Calculations on a sheet of HfZrSe4 (+2.4% uniaxial strain in its plane, at right angles to a shortest lattice vector) with DFT-PBEsol yield an ionisation energy of 5.5 eV. With DFT-r2SCAN, we obtain for a sheet of TiBr2 an ionisation energy of 4.6 eV.